1. tetragonal (P42/nmc) Hf0.5Zr0.5O2 with Ti on 12.5% of the cation sites, clamped to the polar phase's (001) plane at -2% biaxial strain, in its own lowest orientation, one quasi-random Hf14Zr14Ti4O64 cell: DFT (PBEsol) (remark: not checked against measurements; the tetragonal cell is distorted, and is tetragonal only on average) calculated energy gap (counting any defect levels) 3.21 eV
2. amorphous Ga2O3, O atom (bonded to 3 Ga; 2.93 Å from the defect) at an O vacancy holding one H (charge +1; as H on metal; the missing O was bonded to 3 Ga; nearest metals Ga at 1.9 Å, Ga at 1.9 Å, Ga at 2.2 Å, Ga at 3.2 Å and Ga at 3.4 Å): LAK on r2SCAN geometries (remark: such values missed their lab check; a learned potential made the glass) ¹⁷O C_Q 6.30 MHz
3. hydroxylated monoclinic HfO2(-111), with 2.3 terminal OH and 2.3 bridging OH per nm², S atom (in F3S; bonded to 3 F, and to O of the surface) of reacted SF4 (split into F3S (on O) and F (on Hf)), coverage 0.76 per nm²: r2SCAN on r2SCAN+rVV10 geometries (remark: other products may be lower) ground-state QTAIM charge of S 2.48 e
4. reaction Ti(CH3CH(CH3)O)2* → Ti(CH3CH(CH3)O)(CH3C(CH3)O)* + H* on Si/Ti-terminated C54-TiSi2(131) (axes a < b < c): rev-vdW-DF2 (remark: this method missed its lab check; the barrier may be too low, as DFT didn't follow the whole path) E_a from the adsorbed reactant 0.91 eV
5. amorphous HfOF2, ligand transfer F* + HCl → Cl* + HF, which hands Cl to a top Hf atom (originally bonded to 6 F), periodic surface cell, 1.39 nm² in area: r2SCAN+rVV10 (remark: one site of one small amorphous model) change in zero-point energy from the adsorbed state to the transition state -0.05 eV, ΔZPE‡ (separated reactants → TS) 0.01 eV, ΔZPE_ads (before reaction) 0.06 eV, reaction ZPE change, ΔZPE_rxn (separated products minus separated reactants) 0.05 eV
6. Ag (Fm-3m), free-standing 0.71 nm thick (111) film, 3 atomic layers, with 6.9 O atoms/nm² adsorbed in an ordered layer on the top face, 300 K, current along [1-21]: RPBE on rescaled r2SCAN geometries (remark: not checked against measurements) ballistic conductance per width G/W at -0.2 eV relative to the Fermi level 4.58 G₀/nm, ballistic conductance per width G/W at -0.1 eV relative to the Fermi level 4.99 G₀/nm, ballistic conductance per width G/W at +0.1 eV relative to the Fermi level 5.83 G₀/nm, ballistic conductance per width G/W at +0.2 eV relative to the Fermi level 5.95 G₀/nm
7. low-cristobalite SiO2(101) (single-silanol coverage: 4.9 nm⁻²), band of the O-H stretch of hydrogen-bonded OH bonded to Si (the higher in wavenumber of 2 such; one mode per cell) at the reacting site before the step Zr-O-H* + HfCl4 → Zr-O-HfCl3* + HCl (earlier: ZrCl4 binds at O-H and loses Cl as HCl, then H2O replaces the grafted group's Cl with OH, releasing HCl (three times)), computational cell 1.6 nm² in area: r2SCAN+rVV10 (remark: not checked against measurements) IR band intensity per simulation cell (electric field along the surface normal) 350 km/mol
8. free-standing (0001) film of hexagonal La2O3, space group P-3m1, 6 cation layers thick, Miller-indexed on a 3.9 × 3.9 × 6.1 Å cell, 2×2 surface supercell, no adsorbates, 1 Lu replacing La per 53 Å² cell in the first subsurface cation layer: one-shot HSE06 on r2SCAN+rVV10 orbitals and geometries (remark: not checked against measurements) solution energy (taking up bixbyite Lu2O3 and giving off hexagonal La2O3) 0.592 eV per Lu